{"compound": "4H-silicon carbide", "system": "Be–N complex (Be_Si–N_C), 4H polytype, charge 0, spin 1/2, on the hexagonal site of C and the hexagonal site of Si, about Cs symmetry, nucleus: C with 3 Si at 1.86 Å, with the most spin", "method": "r2SCAN on HSE06 geometries", "Voronoi spin population of the atom [electrons]": 0.482}
{"compound": "monoclinic hafnium oxide", "system": "N–Cu complex (N_O–Cu_i), charge -1, spin 1/2, on the O site with 4 Hf at a mean 2.20 Å, about C1 symmetry, nucleus: Cu with 3 O at 1.97 to 2.24 Å, 1 N at 2.11 Å and 6 Hf at 2.63 to 2.82 Å, part of the defect and with the most spin", "method": "DD-PBE0 on HSE06 geometries", "remark": "this charge is never the stable one", "Voronoi spin population of the atom [electrons]": 0.262}
{"compound": "diamond cubic Si", "space_group": "Fd-3m", "system": "Sn on Si's site next to interstitial Cr, charge +1, spin 5/2, about C2v symmetry, nucleus: Sn with 4 Si at 2.52 to 2.61 Å and 1 Cr at 2.84 Å, part of the defect, 2.84 Å from the atom with the most spin", "method": "DD-PBE0 on HSE06 geometries", "Voronoi spin population of the atom [electrons]": 0.059}